First-principles data

| formula | system | functional | remark | result |
|---|---|---|---|---|
| N* on Rh(111) with 4.0 pre-adsorbed C* per nm² | slab area 1.01 × 10⁻¹⁴ cm² per cell | r2SCAN+rVV10//rev-vdW-DF2 | the same calculation in rev-vdW-DF2 missed its lab check on clean surfaces; the slab's lower magnetic state isn't used | ΔE_form (ref. NH3(g) and H2(g)) 0.91 eV; change in E_ads with respect to the pristine surface (positive = less strongly bound) 0.56 eV |
| CH3CHI(ad) on a Mo(110) slab preloaded with 2.3 acac ligands per nm² | 1.75 nm² cell, acac: acetylacetonate | RPBE//rev-vdW-DF2 | the same calculation in rev-vdW-DF2 missed its lab check on clean surfaces; an adsorbed state may be short-lived | formation energy taking CH4(g), HI(g) and H2(g) as reference states 3.24 eV |
| one F atom replacing one O atom in a-InGaZnO4 cooled at a rate of 270 K ps⁻¹ | mean over sites, E_F = E_c, versus ½F2 and ½O2 | DFT (r2SCAN) | a learned potential made the glass; not checked against measurements | formation energy of the defect in the +1 charge state -0.96 eV |
| SiH3SiH adsorbed on the Si-terminated TiSi(210) surface (b < c < a) | - | rev-vdW-DF2 | this method missed its lab check | ΔE_form (ref. SiH4(g) and H2(g)) -1.25 eV |
| Ru(cyclo[CCHCHCHCHCH])(chd) adsorbed on Ru(10-11) | chd: 1,3-cyclohexadiene | rev-vdW-DF2 | this method missed its lab check | E_f [reference phases: Ru(s), CH4(g), H2(g)] 9.31 eV |
| Mo(NH2)(PF3)3* on the Mo/N-terminated β-Mo2N(001) surface | - | RPBE//rev-vdW-DF2 | the same calculation in rev-vdW-DF2 missed its lab check | E_form (ref. Mo(s), HF(g), PH3(g), NH3(g), H2(g)) -5.16 eV |
| Al(N(CH3)2)F adsorbate on the IrAl(110) slab with a terminating layer of Al and Ir | - | optB88-vdW//rev-vdW-DF2 | the same calculation in rev-vdW-DF2 missed its lab check | E_form (ref. Al(s), CH4(g), NH3(g), HF(g), H2(g)) -2.51 eV |
| oxygen vacancy (V_O) close to the interface between amorphous Al2O3 and amorphous SiO2 | site in the amorphous SiO2 film, 5.9 Å off interface 1, CN = 2 (Si), electron chemical potential at the a-Al2O3 VBM, with respect to O2 molecules | HISS | one site in one model; not converged with the cell's size; not checked against measurements | formation energy, charge state +2 0.57 eV; formation energy, charge state +1 3.57 eV; formation energy, charge state -1 13.11 eV; formation energy, charge state -2 20.21 eV |
| CH3C(CH3)OH adsorbed on Co(0001) | - | rev-vdW-DF2 | this method missed its lab check | formation energy taking CH4(g), H2O(g) and H2(g) as reference states 2.22 eV |
| atomic H adsorbed on Si-terminated tetragonal MoSi2(112) precovered with 3.2 CH per nm² | slab area 1.24 × 10⁻¹⁴ cm² per cell | RPBE//rev-vdW-DF2 | the same calculation in rev-vdW-DF2 missed its lab check on clean surfaces | formation energy referenced to gas-phase H2 -0.61 eV; change in E_ads with respect to the pristine surface (positive = less strongly bound) -0.14 eV |
| CHNH2 adsorbed on Si-terminated NbSi2(10-12) | - | RPBE//rev-vdW-DF2 | the same calculation in rev-vdW-DF2 missed its lab check; the surface itself rearranges | formation energy taking CH4(g), NH3(g) and H2(g) as reference states 1.71 eV |
| PF adsorbed on Si-terminated CoSi2(111) | - | r2SCAN+rVV10//rev-vdW-DF2 | the same calculation in rev-vdW-DF2 missed its lab check | formation energy taking HF(g), PH3(g) and H2(g) as reference states -1.14 eV |